Computed values

Q: What does ωB97M-V//ωB97X-D3(BJ) give for dissociative electron attachment to gas-phase GaH₃(C₂H₄) yielding GaH₂(C₂H₄)⁻ + H (remark: not checked against measurements)?
A: The thermochemical threshold at 0 K is 1.74 eV.

Task: estimate the PBE0-D3(BJ)//ωB97X-D3(BJ) result for the gas-phase dissociative ionization e⁻ + Cu(PH3) → Cu + PH3⁺ + 2 e⁻ (remark: not checked against measurements).
Answer: thermochemical threshold at 0 K 10.21 eV

Task: estimate the ωB97M-V//ωB97X-D3(BJ) result for the gas-phase dissociative electron attachment e⁻ + HfCp(NH2)3 → Hf(NH2)3 + Cp⁻ (remark: not checked against measurements).
Answer: thermochemical threshold at 0 K 2.62 eV

Q: What does CCSD(T)//ωB97X-D3(BJ) give for the gas-phase ion-pair formation e⁻ + MoCpF → MoF⁺ + Cp⁻ + e⁻ (remark: not checked against measurements; some of this molecule's thresholds have a large triples correction)?
A: The thermochemical threshold at 0 K is 10.37 eV.